Computed values

| crystal | symmetry | system | theory | highest spin moment of any atom [μ_B] |
|---|---|---|---|---|
| BaCo2F6 | P-31m | +2.4% uniaxial strain along [11-20], other dimensions held | r2SCAN0 | 2.820 |